Simulation summary

ordered Zn0.5Cd0.5InAlO4 in No. 44 was studied in r²SCAN, where its mixing enthalpy with respect to Imma CdInAlO4 and Imma ZnInAlO4 equals 11.56 meV/atom.